Compound	Case	Functional	Remark	Log10 of the uptake rate on Mo(110) over that on SiO2 (150 °C)	Log10 of the uptake rate on Mo(110) over that on SiO2 (250 °C)	Log10 of the uptake rate on Mo(110) over that on SiO2 (350 °C)
bare Mo(110) surface relative to amorphous SiO2 with 4.1 OH nm⁻²	initial uptake of HfCl4 after the inhibitor bis(dimethylamino)dimethylsilane (100 Pa; a layer with a one-molecule gap in each cell wherever it stays), precursor at 10 Pa	transition-state theory on r2SCAN+rVV10 (no better than guessing on published processes)	this method missed its lab check on sticking probabilities; first steps on ideal surfaces, not a film's selectivity; one patch of a glass that a learned potential made; the slab has a lower form; this approach missed its lab check on selectivity; uptake on Mo(110) may be too high; uptake on SiO2 may be too high	0.1	0.5	1.1